Simulation summary

Task: estimate the PBE+D3(BJ) result for trigonal Sn2SSe3 (P-3m1, no. 164) (12% unlike-species pairs, P-3m1 ordering).
Answer: energy relative to the P3m1 ordering 0.228 meV per atom

Q: What does PBEsol give for orthorhombic Pb2TiSnO6 (Pmm2, no. 25) (+1.5% biaxial strain parallel to (001), zero out-of-plane strain)?
A: The average distance from each atom to its closest neighbor is 2.058 Å, the minimum first-shell distance around Pb is 2.496 Å and the longest center-to-vertex distance in the Pb coordination polyhedron is 2.921 Å.

Q: What does PBEsol give for orthorhombic ZrPtSi (Pnma, no. 62) (same cell size and shape as TiPtSi)?
A: The theoretical band gap is 0.00 eV.

Task: estimate the PET-OMat-S (machine-learned potential) result for cubic Cr3Si (trichromium silicide) (Pm-3n, no. 223) ((110)-plane biaxial strain: -1%).
Answer: E_strained − E_unstrained 3.510 meV per atom and mean in-plane stress σ_∥ (positive = tensile) -4.997 GPa